Simulation summary

## α-cristobalite SiO$_2$(101) surface with 4.9 single silanol groups per nm², C atom (in C2H7HfO3Zn; bonded to 2 H, C and Zn) of the adsorbed product of the step Hf-O-H* + ZnEt2 → Hf-O-ZnEt* + C2H6 (earlier: HfCl4 binds at O-H and loses Cl as HCl, then H2O replaces the grafted group's Cl with OH, releasing HCl (three times)), coverage 0.61 per nm²
r²SCAN ΔSCF on r²SCAN+rVV10 geometries results
remark: not checked against measurements; the product may have lower forms
core-level C 1s binding-energy shift (relative to C bonded to 2 H, C and Zn in gaseous ZnEt2): 0.07 eV
initial-state part of the C 1s shift (relative to C bonded to 2 H, C and Zn in gaseous ZnEt2): 0.72 eV
final-state (screening) part of the C 1s shift (relative to C bonded to 2 H, C and Zn in gaseous ZnEt2): -0.65 eV

## bare Mo(110), C atom (in C4H10AlO; bonded to 3 H and Al) of reacted AlMe2(OiPr) (split into C4H10AlO (on Mo) and CH3 (on Mo)), coverage 0.89 per nm²
r²SCAN ΔSCF on r²SCAN+rVV10 geometries results
remark: not checked against measurements; other products may be lower; the hole is probably overscreened in this small cell; a charge-transfer final state, so the main line may lie higher
core-level C 1s binding-energy shift (relative to C bonded to 3 H and Al in gaseous AlMe2(OiPr), after adding the adsorbate-free surface's work function): -1.23 eV
final-state (screening) part of the C 1s shift (relative to C bonded to 3 H and Al in gaseous AlMe2(OiPr), after adding the adsorbate-free surface's work function): -2.01 eV

## clean Ru(0001) surface, C atom (bonded to H, 2 C and Ru, and to 2 Ru of the surface) of intact adsorbed (benzene)(1,3-cyclohexadiene)ruthenium, coverage 0.99 per nm²
r²SCAN ΔSCF on r²SCAN+rVV10 geometries results
remark: not checked against measurements; partly dissociated, with a bond stretched by over 18%; at best metastable, as a reacted form is lower
core-level C 1s binding-energy shift (relative to C bonded to H, 2 C and Ru in gaseous Ru(C6H6)(chd), 1.42, 1.43 and 2.13 Å from its heavy neighbours, after adding the adsorbate-free surface's work function): 0.00 eV
initial-state part of the C 1s shift (relative to C bonded to H, 2 C and Ru in gaseous Ru(C6H6)(chd), 1.42, 1.43 and 2.13 Å from its heavy neighbours, after adding the adsorbate-free surface's work function): 2.70 eV
final-state (screening) part of the C 1s shift (relative to C bonded to H, 2 C and Ru in gaseous Ru(C6H6)(chd), 1.42, 1.43 and 2.13 Å from its heavy neighbours, after adding the adsorbate-free surface's work function): -2.70 eV

## hydroxylated α-Al$_2$O$_3$(0001) slab carrying 15.3 bridging OH groups per square nanometer of surface, C atom (in C2F3O2; bonded to 2 O and C) of the adsorbed product of the step OH* + CF3COOH → O2CCF3* + H2O, coverage 0.73 per nm²
PBEsol ΔSCF on r²SCAN+rVV10 geometries results
remark: not checked against measurements; the product may have lower forms; less sure, as electrons probably drifted into a level that the hole pulls down
core-level C 1s binding-energy shift (relative to C bonded to 2 O and C in gaseous CF3COOH): -3.08 eV